Crystal, Symmetry, Theory, Remark, Result
Sc₂Au, I4/mmm, GGA-PBEsol, -, c13 69.00 GPa; c33 82.80 GPa; c44 47.79 GPa; ν (Hill average) 0.339; polycrystalline longitudinal elastic wave velocity vl 3.902 km s⁻¹; polycrystalline transverse sound velocity 1.927 km s⁻¹
LaCaPS, R3̄m, GGA-PBEsol, -, c13 39.20 GPa; c33 78.64 GPa; c44 37.27 GPa; ν (Hill average) 0.365; polycrystalline longitudinal elastic wave velocity vl 4.643 km s⁻¹; polycrystalline transverse sound velocity 2.143 km s⁻¹
GeTeF₆, R3̄, GGA-PBEsol, -, c13 53.50 GPa; c33 68.20 GPa; c44 41.96 GPa; ν (Hill average) 0.348; polycrystalline longitudinal elastic wave velocity vl 5.052 km s⁻¹; polycrystalline transverse sound velocity 2.436 km s⁻¹
Ti2SbBi, R-3m, r²SCAN, -, c13 69.28 GPa; c33 123.3 GPa; c44 64.06 GPa; ν (Hill average) 0.296; polycrystalline longitudinal elastic wave velocity vl 4.258 km s⁻¹; polycrystalline transverse sound velocity 2.292 km s⁻¹
SrTe₃, P4̄2₁m, GGA-PBEsol, -, c13 22.09 GPa; c33 66.85 GPa; c44 23.73 GPa; ν (Hill average) 0.253; polycrystalline longitudinal elastic wave velocity vl 3.230 km s⁻¹; polycrystalline transverse sound velocity 1.857 km s⁻¹
TiMnIrCu, P42/mmc, GGA-PBEsol, -, c13 166.7 GPa; c33 325.3 GPa; c44 128.5 GPa; maximum local spin moment 2.683 μB; ν (Hill average) 0.297; polycrystalline longitudinal elastic wave velocity vl 5.196 km s⁻¹
Y₂CrPt₃Si₄, P4̄m2, r²SCAN, -, c13 125.1 GPa; c33 220.3 GPa; c44 76.21 GPa; maximum local spin moment 2.856 μB; ν (Hill average) 0.315; polycrystalline longitudinal elastic wave velocity vl 5.137 km s⁻¹
LiScBi₂O₆, R3, GGA-PBEsol, -, c13 41.01 GPa; c33 31.32 GPa; c44 47.31 GPa; ν (Hill average) 0.233; polycrystalline longitudinal elastic wave velocity vl 3.835 km s⁻¹; polycrystalline transverse sound velocity 2.262 km s⁻¹
AlGaWO₆, P3̄1c, r²SCAN, -, c13 132.0 GPa; c33 322.2 GPa; c44 116.2 GPa; ν (Hill average) 0.277; polycrystalline longitudinal elastic wave velocity vl 7.312 km s⁻¹; polycrystalline transverse sound velocity 4.060 km s⁻¹
Rb₂TeCl₄I₂, I4/m, r²SCAN, -, c13 7.43 GPa; c33 16.91 GPa; c44 5.31 GPa; ν (Hill average) 0.289; polycrystalline longitudinal elastic wave velocity vl 2.113 km s⁻¹; polycrystalline transverse sound velocity 1.152 km s⁻¹
In₂GaAl₂P₅, I4̄m2, GGA-PBEsol, -, c13 59.87 GPa; c33 113.1 GPa; c44 52.29 GPa; ν (Hill average) 0.279; Vickers hardness (empirical model) 6.087 GPa; polycrystalline longitudinal elastic wave velocity vl 5.889 km s⁻¹
Ca₂IrO₄, I4/mmm, r²SCAN, -, c13 77.96 GPa; c33 310.3 GPa; c44 61.14 GPa; ν (Hill average) 0.346; polycrystalline longitudinal elastic wave velocity vl 6.188 km s⁻¹; polycrystalline transverse sound velocity 3.002 km s⁻¹
VIr₄Co₃, I4/mmm, r²SCAN, doubtful, c13 142.9 GPa; c33 273.4 GPa; c44 193.8 GPa; maximum local spin moment 2.066 μB; ν (Hill average) 0.217; polycrystalline longitudinal elastic wave velocity vl 5.024 km s⁻¹
D022 tantalum trialuminide, -, r²SCAN, -, c13 60.38 GPa; c33 302.2 GPa; c44 117.0 GPa; ν (Hill average) 0.183; polycrystalline longitudinal elastic wave velocity vl 6.541 km s⁻¹; polycrystalline transverse sound velocity 4.076 km s⁻¹
W2GaC, R3m, r²SCAN, -, c13 232.9 GPa; c33 357.4 GPa; c44 138.6 GPa; ν (Hill average) 0.327; polycrystalline longitudinal elastic wave velocity vl 4.696 km s⁻¹; polycrystalline transverse sound velocity 2.381 km s⁻¹
ZnPbTe₂, P4/mmm, optB88-vdW, -, c13 16.03 GPa; c33 106.1 GPa; c44 13.44 GPa; ν (Hill average) 0.292; polycrystalline longitudinal elastic wave velocity vl 3.268 km s⁻¹; polycrystalline transverse sound velocity 1.770 km s⁻¹
K₅AgO₂Po, P4/mmm, HISS, -, c13 16.18 GPa; c33 44.03 GPa; c44 7.70 GPa; ν (Hill average) 0.302; polycrystalline longitudinal elastic wave velocity vl 3.385 km s⁻¹; polycrystalline transverse sound velocity 1.803 km s⁻¹
3R-calcium digermanide, -, r²SCAN, -, c13 24.51 GPa; c33 124.9 GPa; c44 43.07 GPa; ν (Hill average) 0.186; polycrystalline longitudinal elastic wave velocity vl 5.229 km s⁻¹; polycrystalline transverse sound velocity 3.247 km s⁻¹
Fr2NaLiSe2, P-4m2, GGA-PBEsol, -, c13 15.40 GPa; c33 28.04 GPa; c44 9.94 GPa; ν (Hill average) 0.276; polycrystalline longitudinal elastic wave velocity vl 2.502 km s⁻¹; polycrystalline transverse sound velocity 1.392 km s⁻¹
SrPtCuZn, R3m, GGA-PBEsol, -, c13 22.85 GPa; c33 93.94 GPa; c44 15.11 GPa; ν (Hill average) 0.310; polycrystalline longitudinal elastic wave velocity vl 3.536 km s⁻¹; polycrystalline transverse sound velocity 1.856 km s⁻¹
BaSrIn2, R3m, WC, -, c13 15.07 GPa; c33 23.59 GPa; c44 18.52 GPa; ν (Hill average) 0.274; polycrystalline longitudinal elastic wave velocity vl 2.733 km s⁻¹; polycrystalline transverse sound velocity 1.524 km s⁻¹
Ba₄SbTe₂Cl, I4/mmm, SG4, -, c13 7.65 GPa; c33 59.80 GPa; c44 9.93 GPa; ν (Hill average) 0.259; polycrystalline longitudinal elastic wave velocity vl 3.180 km s⁻¹; polycrystalline transverse sound velocity 1.812 km s⁻¹
LaBr3, R-3, DFT-LDA, -, c13 2.49 GPa; c33 14.71 GPa; c44 3.11 GPa; ν (Hill average) 0.379
CaLaCo₄As₄, P4/mmm, GGA-PBEsol, -, c13 91.77 GPa; c33 105.9 GPa; c44 69.85 GPa; maximum local spin moment 0.665 μB; ν (Hill average) 0.295; polycrystalline longitudinal elastic wave velocity vl 4.861 km s⁻¹
KGaSnS₄, I4̄, r²SCAN, -, c13 13.93 GPa; c33 24.59 GPa; c44 10.23 GPa; ν (Hill average) 0.277; polycrystalline longitudinal elastic wave velocity vl 3.484 km s⁻¹; polycrystalline transverse sound velocity 1.934 km s⁻¹
Li2Lu2Pd2PbSi, R3m, r²SCAN, -, c13 49.42 GPa; c33 183.7 GPa; c44 35.12 GPa; ν (Hill average) 0.301; polycrystalline longitudinal elastic wave velocity vl 3.960 km s⁻¹; polycrystalline transverse sound velocity 2.111 km s⁻¹
V₂PdAg, P4/mmm, HSE, -, c13 119.4 GPa; c33 293.7 GPa; c44 104.9 GPa; ν (Hill average) 0.312
Na₂CdSiS₄, I4̄2m, r²SCAN, -, c13 30.44 GPa; c33 66.59 GPa; c44 3.38 GPa; ν (Hill average) 0.403
NpSbTe, P4/nmm, GGA-PBEsol, -, c13 35.48 GPa; c33 107.3 GPa; c44 38.23 GPa; maximum local spin moment 3.594 μB; ν (Hill average) 0.273; polycrystalline longitudinal elastic wave velocity vl 3.443 km s⁻¹
Ni₄Ag₅, I4/mmm, r²SCAN, -, c13 111.3 GPa; c33 170.4 GPa; c44 65.08 GPa; maximum local spin moment 0.644 μB; ν (Hill average) 0.346; polycrystalline longitudinal elastic wave velocity vl 4.323 km s⁻¹
Mg₅HgS₄Te₂, P3m1, GGA-PBEsol, -, c13 35.10 GPa; c33 72.83 GPa; c44 10.85 GPa; ν (Hill average) 0.368; polycrystalline longitudinal elastic wave velocity vl 4.243 km s⁻¹; polycrystalline transverse sound velocity 1.937 km s⁻¹
BaNbAs₂, R3̄m, GGA-PBEsol, -, c13 63.07 GPa; c33 148.3 GPa; c44 70.29 GPa; ν (Hill average) 0.271; polycrystalline longitudinal elastic wave velocity vl 4.524 km s⁻¹; polycrystalline transverse sound velocity 2.535 km s⁻¹